[DFT (r2SCAN)] Ac₂PuH₈ (Immm): formation energy = -0.6 eV per atom